| Crystal | Symmetry | Method | Result |
|---|---|---|---|
| Sr$_{3}$Pt$_{4}$Si$_{2}$ | C2/m | r²SCAN | average QTAIM atomic volume of Sr 18.9 Å3; average QTAIM atomic volume of Pt 29.7 Å3; average QTAIM atomic volume of Si 14.2 Å3 |
| Pd$_{3}$Pt$_{3}$Sn$_{2}$ | Pmmm | r²SCAN | average QTAIM atomic volume of Pd 15.4 Å3; average QTAIM atomic volume of Pt 18.0 Å3; average QTAIM atomic volume of Sn 14.4 Å3 |
| K$_{2}$MnZr$_{2}$Te$_{6}$ | C2/m | r²SCAN+rVV10 | average QTAIM atomic volume of K 22.8 Å3; average QTAIM atomic volume of Mn 14.0 Å3; average QTAIM atomic volume of Zr 15.2 Å3; average QTAIM atomic volume of Te 45.9 Å3 |
| CaLa$_{2}$Ni$_{3}$Pt$_{6}$ | R$\bar{3}$m | r²SCAN | average QTAIM atomic volume of Ca 13.4 Å3; average QTAIM atomic volume of La 19.4 Å3; average QTAIM atomic volume of Ni 12.9 Å3; average QTAIM atomic volume of Pt 20.5 Å3 |
| KTlMnCl4 | P21/m | r²SCAN+U+rVV10 | average QTAIM atomic volume of K 21.1 Å3; average QTAIM atomic volume of Tl 31.5 Å3; average QTAIM atomic volume of Mn 13.5 Å3; average QTAIM atomic volume of Cl 34.1 Å3 |
| NaVO2F2 | P21 | r²SCAN | average QTAIM atomic volume of Na 8.2 Å3; average QTAIM atomic volume of V 6.5 Å3; average QTAIM atomic volume of O 15.7 Å3; average QTAIM atomic volume of F 14.8 Å3 |
| Gd(SO4)Cl | P21/c | r²SCAN | average QTAIM atomic volume of Gd 14.5 Å3; average QTAIM atomic volume of S 3.4 Å3; average QTAIM atomic volume of Cl 27.9 Å3; average QTAIM atomic volume of O 14.2 Å3 |
| Ba$_{7}$Au$_{3}$ | P6$_{3}$mc | r²SCAN | average QTAIM atomic volume of Ba 42.3 Å3; average QTAIM atomic volume of Au 49.7 Å3 |
| ZrGa$_{2}$Al$_{6}$ | C2/m | r²SCAN | average QTAIM atomic volume of Zr 16.1 Å3; average QTAIM atomic volume of Ga 20.4 Å3; average QTAIM atomic volume of Al 15.9 Å3 |
| NiH$_{2}$P$_{2}$O$_{6}$·6H$_{2}$O | P2$_{1}$/c | r²SCAN+U+rVV10 | average QTAIM atomic volume of Ni 9.0 Å3; average QTAIM atomic volume of H 1.7 Å3; average QTAIM atomic volume of P 5.6 Å3; average QTAIM atomic volume of O 17.2 Å3 |
| Pt2AgGe4 | C2/m | r²SCAN | average QTAIM atomic volume of Pt 21.3 Å3; average QTAIM atomic volume of Ag 20.1 Å3; average QTAIM atomic volume of Ge 16.9 Å3 |
| Cs2KPBr6 | P21/c | r²SCAN+rVV10 | average QTAIM atomic volume of Cs 41.0 Å3; average QTAIM atomic volume of K 19.7 Å3; average QTAIM atomic volume of P 14.0 Å3; average QTAIM atomic volume of Br 39.9 Å3 |
| SrMnHfN$_{3}$ | P2$_{1}$/m | r²SCAN | average QTAIM atomic volume of Sr 18.3 Å3; average QTAIM atomic volume of Mn 9.8 Å3; average QTAIM atomic volume of Hf 11.3 Å3; average QTAIM atomic volume of N 16.8 Å3 |
| C$_{8}$H$_{6}$CaO$_{5}$ | P2$_{1}$/c | r²SCAN+rVV10 | average QTAIM atomic volume of Ca 12.0 Å3; average QTAIM atomic volume of H 5.3 Å3; average QTAIM atomic volume of C 9.6 Å3; average QTAIM atomic volume of O 17.4 Å3 |
| PtCuZn6 | R-3m | r²SCAN | average QTAIM atomic volume of Pt 20.4 Å3; average QTAIM atomic volume of Cu 13.7 Å3; average QTAIM atomic volume of Zn 12.5 Å3 |
| Hf5Rh6Au | Immm | r²SCAN | average QTAIM atomic volume of Hf 12.7 Å3; average QTAIM atomic volume of Rh 19.7 Å3; average QTAIM atomic volume of Au 20.2 Å3 |
| VS$_{2}$ | P6$_{3}$mc | r²SCAN+rVV10 | average QTAIM atomic volume of V 8.8 Å3; average QTAIM atomic volume of S 22.0 Å3 |
| CsPO2Cl2 | Pnma | r²SCAN | average QTAIM atomic volume of Cs 37.4 Å3; average QTAIM atomic volume of P 4.5 Å3; average QTAIM atomic volume of O 20.1 Å3; average QTAIM atomic volume of Cl 30.5 Å3 |
| Ta3Ru4Sn | Pmmm | r²SCAN | average QTAIM atomic volume of Ta 13.4 Å3; average QTAIM atomic volume of Ru 17.8 Å3; average QTAIM atomic volume of Sn 15.8 Å3 |
| Pa$_{4}$H$_{15}$ | I$\bar{4}$3d | r²SCAN | average QTAIM atomic volume of Pa 18.5 Å3; average QTAIM atomic volume of H 6.5 Å3 |
| Co$_{3}$RhAs$_{4}$ | Pm | r²SCAN | average QTAIM atomic volume of Co 10.7 Å3; average QTAIM atomic volume of Rh 15.1 Å3; average QTAIM atomic volume of As 16.0 Å3 |
| K$_{4}$(H$_{3}$PO$_{4}$)(HSO$_{4}$)$_{2}$(SO$_{4}$) | P1 | r²SCAN | average QTAIM atomic volume of K 19.8 Å3; average QTAIM atomic volume of H 1.3 Å3; average QTAIM atomic volume of P 2.9 Å3; average QTAIM atomic volume of S 3.6 Å3; average QTAIM atomic volume of O 17.7 Å3 |
| Ce2Sn5 | Cmmm | r²SCAN | average QTAIM atomic volume of Ce 22.5 Å3; average QTAIM atomic volume of Sn 29.2 Å3 |
| Ca2CoZrO6 | P21/c | r²SCAN+U | average QTAIM atomic volume of Ca 11.4 Å3; average QTAIM atomic volume of Co 6.6 Å3; average QTAIM atomic volume of Zr 9.7 Å3; average QTAIM atomic volume of O 12.5 Å3 |
| DyPdTl | P$\bar{6}$2m | r²SCAN | average QTAIM atomic volume of Dy 17.2 Å3; average QTAIM atomic volume of Pd 23.1 Å3; average QTAIM atomic volume of Tl 25.4 Å3 |
| K$_{3}$MoO$_{4}$F | Pnma | r²SCAN | average QTAIM atomic volume of K 20.1 Å3; average QTAIM atomic volume of Mo 11.9 Å3; average QTAIM atomic volume of O 21.0 Å3; average QTAIM atomic volume of F 15.8 Å3 |
| Y$_{3}$IrO$_{7}$ | Cmcm | r²SCAN | average QTAIM atomic volume of Y 12.3 Å3; average QTAIM atomic volume of Ir 11.8 Å3; average QTAIM atomic volume of O 13.4 Å3 |
| MgIrAsO$_{6}$ | P$\bar{3}$1c | r²SCAN | average QTAIM atomic volume of Mg 5.0 Å3; average QTAIM atomic volume of Ir 11.4 Å3; average QTAIM atomic volume of As 6.0 Å3; average QTAIM atomic volume of O 12.1 Å3 |
| CaFe$_{4}$(PO$_{4}$)$_{4}$ | P1 | r²SCAN+U | average QTAIM atomic volume of Ca 13.0 Å3; average QTAIM atomic volume of Fe 11.3 Å3; average QTAIM atomic volume of P 2.8 Å3; average QTAIM atomic volume of O 17.8 Å3 |
| RbBa$_{2}$BiO | P4/mmm | r²SCAN+rVV10 | average QTAIM atomic volume of Rb 25.4 Å3; average QTAIM atomic volume of Ba 29.1 Å3; average QTAIM atomic volume of Bi 59.7 Å3; average QTAIM atomic volume of O 17.2 Å3 |
| HfMn2SiC | Cmcm | r²SCAN | average QTAIM atomic volume of Hf 12.7 Å3; average QTAIM atomic volume of Mn 11.2 Å3; average QTAIM atomic volume of Si 15.3 Å3; average QTAIM atomic volume of C 12.5 Å3 |
| Mg$_{12}$ZnIn$_{3}$ | P4/mmm | r²SCAN | average QTAIM atomic volume of Mg 11.6 Å3; average QTAIM atomic volume of Zn 41.3 Å3; average QTAIM atomic volume of In 55.1 Å3 |